Calculated properties

At the r²SCAN+rVV10 level, orthorhombic TiSi(001) deposited on trigonal ZrSe2(0001) shows a shortest distance across of 2.45 Å and an interface dipole of -1.24 eV. At the r²SCAN with HSE06 band edges level, the Zr2Si–Si(110) interface, with Pd segregation (remark: this method failed its lab check) shows an electron barrier of 0.44 eV and a hole barrier of 0.68 eV. At the r²SCAN+rVV10 level, L21 Co2MnAl(110) deposited on half-Heusler LiAlSi(110) (remark: this method failed a lab check: work of separation) shows a work of separation of 3.02 J/m². According to hybrid DFT (HSE06), Se_Si substitutional impurity at the TiSi(001)∥Si(111) interface (at a coverage of 1.95 × 10¹⁴ atoms cm⁻²) (remark: a lone dopant may differ; an idealized interface; the same calculation in r2SCAN failed its lab check) has an electron barrier of 0.19 eV and a hole barrier of 0.96 eV.